Calculated properties

RhPd$_3$ (No. 221) by r2SCAN → room-temperature resistivity 8.7 μΩ-cm
InGaS$_2$ (No. 160) by SCAN → theoretical band gap E$_g$ 0.73 eV
B2 InRh, biaxially strained by -3% in the (001) plane, cell otherwise fixed by r2SCAN+rVV10 → average DOS within approximately ±0.2 eV of the Fermi level 0.399 states/eV per atom, mean Fermi speed 5.433 10⁵ m/s, total energy per atom referenced to zero strain 35.51 meV per atom, avg. in-plane stress (+ = tension) -12.44 GPa
Ir6Cd3Al2Ga (Cmmm) by PET-OMat-S (machine-learned potential) → polycrystalline shear wave velocity 2.405 km s⁻¹, θ$_D$ from elastic constants 320.9 K